First-principles data

[r2SCAN with half a core hole] amorphous InGaZnO4 (cooled at 270 K/ps), O atom (neighbours Ga at 1.81 Å (which has 4 O), Ga at 1.82 Å (4 O), Zn at 2.00 Å (4 O); 2.37 Å from the defect) at an O vacancy (charge +2; the missing O was bonded to 1 In, 1 Ga and 1 Zn; nearest metals Zn at 2.0 Å, In at 2.3 Å, Ga at 2.5 Å, Zn at 3.1 Å and In at 3.3 Å) (remark: such values missed their lab check; a learned potential made the glass): shift of the onset of the O K-edge absorption (relative to the same atom without the defect) = -0.03 eV, shift of the centroid of the O K-edge absorption (relative to the same atom without the defect) = 0.33 eV